Computed values

Al-site Cd (next to 6 Al, 2 Nb and 4 Ti) in Ti4NbAl5 (space group Cm, no. 8) (1 out of 15) was studied in PBEsol, where its substitution energy equals 0.81 eV. MgScSe2 (space group P-3m1) was studied in LDA, where its DOS within ~0.4 eV of E_F equals 0.386 states/eV per atom. Within vdW-DF-cx, a neutral Al vacancy in LaYAl2O6 (space group Imm2, no. 44) (40-atom supercell) is found to have a total magnetic moment per cell of 3 μ_B and a maximum spin magnetic moment on a single atom of 0.424 μ_B. A neutral C vacancy (site 6 of 7) in Si5C7 (space group Pm, no. 6) (24-atom supercell) was studied in GFN1-xTB (tight binding), where its computed max. energy gap near E_F equals 0.323 eV and its computed HOMO-LUMO gap equals 0.000 eV. silicon monotelluride (space group Cmc2_1, no. 36) was studied in r²SCAN+D3(BJ), where its V/N equals 28.6 A^3/atom. Within OFR2, Ba2SrMnS4O2 (space group I4/mmm, no. 139) is found to have a DOS within ~0.4 eV of E_F of 0.566 states/eV per atom, a near-E_F spin polarization of 43.45 % and a maximum spin magnetic moment on a single atom of 1.482 μ_B. A (100) film of SrAg2GaS4 (about 10 Å thick (on the ordered crystal's own axes)) was studied in mBEEF, where its work function equals 6.32 eV. O-site P (site 4 of 4) in Hf2SnGeO8 (space group Cmm2, no. 35) (1 out of 32) was studied in DD-PBE0, where its computed max. energy gap near E_F equals 3.195 eV, its computed HOMO-LUMO gap equals 3.195 eV, its total magnetic moment per cell equals 1 μ_B and its maximum spin magnetic moment on a single atom equals 0.492 μ_B. Within r2SCAN, AlPtPd2 (space group C2/m) is found to have a calculated density of 12.40 g/cm³, a mean NN distance of 2.726 Å and an Al–neighbour distance averaged over the 12 closest atoms of 2.741 Å. Within r²SCAN+SOC, Al-site Sn (next to 3 Ni and 3 Pd) in Zr2PdNi3Al2 (space group P3m1, no. 156) (1 out of 8) (remark: doubtful: it includes the strain energy of another functional's geometry) is found to have a substitution energy of 0.55 eV. Within TASK, the (110) surface of Ba4Bi2S (space group C2/m, no. 12) (thickness t = 8.9 Å) is found to have an EA of 0.52 eV. Within PBEsol+DMFT, CaCrP2O7 (space group P-1, no. 2) (remark: not the ground state) is found to have a largest lasting magnetic moment of any d shell in the paramagnetic regime of 3.917 μ_B and a largest instantaneous d-electron local moment of 3.962 μ_B. Within r2SCAN, MnCu2Ga (space group P4/mmm) is found to have a DOS within ~0.4 eV of E_F of 0.363 states/eV per atom and a maximum spin magnetic moment on a single atom of 3.632 μ_B. Within BEEF-vdW, Rb2In2As2O (space group C2/m, no. 12) (remark: doubtful: it includes the strain energy of another functional's geometry) is found to have a formation energy of -0.75 eV/atom. Ga2Al2N3P (space group R3m) was studied in HSE06, where its DOS within ~0.4 eV of E_F equals 0.056 states/eV per atom. Rh-site Pd in Sr3ScRhO6 (space group R-3c, no. 167) (1 out of 4) was studied in HSE06 (remark: doubtful), where its computed max. energy gap near E_F equals 1.530 eV. In substituting for Si in Y4SiAsS2 (space group P2/m) (1 in 4) was studied in r2SCAN, where its substitution energy equals 1.70 eV. Within HSE06, the (101) surface of Nb5W4Mo (space group P4/mmm, no. 123) (thickness t = 12.6 Å) (remark: doubtful: it includes the strain energy of another functional's geometry) is found to have a surface energy of 3.43 J/m^2. The (11-20) surface of CuGeAsSe (space group R3m, no. 160) (thickness t = 5.9 Å) was studied in vdW-DF2, where its work function equals 5.25 eV. Within HISS, Ge-site Si in Cu2GeO3 (space group Cc, no. 9) (doped with 25% silicon) is found to have a computed max. energy gap near E_F of 2.842 eV and a computed HOMO-LUMO gap of 2.842 eV. Sn2PtS6 (space group C2/m) was studied in rev-vdW-DF2, where its formation energy equals -0.52 eV/atom. Within PET-MAD-S 1.6+D3(BJ) (machine-learned potential), the (010) surface of Cd5S3Se2 (space group Cm, no. 8) (thickness t = 6.3 Å) is found to have a surface energy of 0.57 J/m^2. Within r²SCAN+rVV10, Ni-site Al in Ni2PTe2 (space group P6_3/mmc, no. 194) (1 out of 12) is found to have a DOS within ~0.4 eV of E_F of 0.474 states/eV per atom. Within r2SCAN, CaLaCo4As4 (space group P4/mmm, no. 123) (remark: doubtful) is found to have a formation energy of -0.69 eV/atom.